DFT results

Formula, Space group, Case, Method, Volume per atom [Å^3/atom]
Ga4Al4P5As3, Pmm2, at 4 GPa, PBEsol, 20.3